Calculated properties

According to RPBE-D3//r²SCAN+rVV10, AlCl3/Ge(111):H, with each top-layer Ge bonded to a single H (molecular adsorbate, areal density 0.80 nm⁻²) (remark: not checked against measurements; counts from the monomer, though the vapour can be largely dimers) has an adsorption energy (negative if bound) of -0.73 eV.
According to r²SCAN+rVV10, the reaction [C2H6N]* + Ru(dmbd)(CO)3 → [C2H6N]Ru(dmbd)(CO)2* + CO (Ru(dmbd)(CO)3 = tricarbonyl(2,3-dimethylbutadiene)ruthenium) at a full inhibitor layer of bis(dimethylamino)dimethylsilane (bound by SiMe2(NMe2)2 → SiC4H12N* + C2H6N*; 1.1 per nm²) on bare TiN(100) (1.78 nm² cell) (remark: not checked against measurements; from a constrained structure, not a true saddle; its electronic state is in doubt) has an energy of the transition state with respect to the separated reactants of 1.08 eV and a surface reaction barrier starting from the adsorbed state of 2.15 eV.